According to PBEsol, Si4 Ta1 Zr1 in P2 has a theoretical bandgap of 0.00 eV.
According to MACE-MPA-0+D3(BJ) (machine-learned potential), α-beryllium chloride ((100) in-plane biaxial strain of -2%) (remark: without LO-TO splitting) has a highest phonon wavenumber at q = 0 (without LO–TO splitting) of 670 cm⁻¹.
According to vdW-DF-cx, Hf1 O8 Si2 Sn1 in Pm has a theoretical bandgap of 2.19 eV.
According to r2SCAN, F5 Fe1 K1 Rb1 in C2/m has a magnetization M of 0.00 μ_B/atom.
At the LDA level, CoZnO2 in P3m1 (-3% biaxial strain in the (0001) plane, other dimensions held) (remark: not the ground state) shows a magnetization M of 0.54 μ_B/atom.
According to PBE, SrAl2HfO6 in P4/mmm has a hole conductivity effective mass (directional harmonic mean) of 0.848 m₀.
At the PET-MAD-S 1.6 (machine-learned potential) level, SnSi5 in P3m1 shows an average volume per atom of 22.4 A^3/atom.
According to PW91, Mn3Sn in P63/mmc (no spin) has an electronic DOS in a window of about ±0.2 eV centered on the Fermi energy of 2.554 states/eV per atom.
According to r2SCAN, PbCl2-type thoria has a min. optical phonon freq. at Γ (imag. as negative) of 60.42 cm⁻¹, a relative permittivity εr (electronic contribution, averaged over directions) of 5.000 and a zero-frequency electronic refractive index (directional average) of 2.236. In experiments on ThO2 (Fm-3m), the electronic permittivity is 4.3 (square of refractive index above lattice frequencies). In experiments on ThO2 (thorianite, Fm-3m), the refractive index is 2.2 (at 589 nm).
According to PET-MAD-S 1.6+D3(BJ) (machine-learned potential), rubidium tin bromide in Pm-3m (+1% (111) biaxial strain, out-of-plane dimension fixed) has a strain energy per atom of 1.103 meV atom⁻¹ and a mean in-plane stress σ∥ (positive = tensile) of 0.453 GPa.
According to SevenNet-l3i5 (machine-learned potential), Ag4 O5 Te1 in P-1 ((010) in-plane biaxial strain of +1%) has an average volume per atom of 15.1 A^3/atom.
According to LDA, C1 Ge2 Pb1 in P3m1 (at 1 GPa) has an electronic DOS in a window of about ±0.2 eV centered on the Fermi energy of 0.460 states/eV per atom.
According to PBEsol, Sn3SiO8 in R-3 (+2.4% biaxial strain in the (0001) plane, other dimensions held) (remark: doubtful) has a relative permittivity εr (electronic contribution, averaged over directions) of 5.996 and a zero-frequency electronic refractive index (directional average) of 2.449.
According to LDA, an isolated sheet of Pt1 S1 Se5 Sn2 (remark: doubtful) has an electron affinity of 4.98 eV.
At the PBE+U level, Ba1 Mn1 O4 Y1 in Pnma shows an average volume per atom of 13.8 A^3/atom.
At the rev-vdW-DF2 level, Hf1 Pt1 S4 in P2/m ((100) in-plane biaxial strain of -0.75%) shows a hole conductivity effective mass (directional harmonic mean) of 0.655 m₀.
According to PBE0@PBE, an isolated sheet of Hf3 Se8 Zr1 (biaxially strained in plane by +1.5%) has an IP of 6.55 eV.
According to SevenNet-l3i5 (machine-learned potential), Cu2 O4 Pb1 Zn1 in P-3m1 has a heat of formation of -0.69 eV/atom.
According to PBE, Co3 Rh1 in Pmm2 (-1.5% uniaxial strain parallel to [001]) has an average volume per atom of 11.8 A^3/atom.
According to vdW-DF-C09, Ge4 Pb1 Si4 Sn3 in Cm (-1% uniaxial strain parallel to [010]) has an electronic DOS in a window of about ±0.4 eV centered on the Fermi energy of 0.060 states/eV per atom.
At the PBE0@PBE level, Ba1 Ca1 O6 Zr2 in P4/mmm (lattice fixed to that of BaSrZr2O6) shows a theoretical direct band gap of 5.898 eV.
According to r2SCAN, In2Ga3AlN6 in P3m1 has an elastic tensor component C33 of 355.3 GPa, an elastic tensor component C44 of 67.37 GPa, a polycrystalline Poisson's ratio ν (Hill average) of 0.290, an estimated Vickers hardness (empirical correlation) of 12.81 GPa, a polycrystalline longitudinal elastic wave velocity vl of 6.878 km s⁻¹ and a speed of sound (shear waves, polycrystal) of 3.743 km s⁻¹.
According to PBE, Ni2Ge in Pnma (remark: doubtful: it includes the strain energy of another functional's geometry) has a heat of formation of -0.29 eV/atom. As measured, it has a formation enthalpy of -26.3 kcal/mol (298 K).
At the PBE level, C4 Nb1 Ta2 Ti1 in Cm shows an average volume per atom of 11.0 A^3/atom.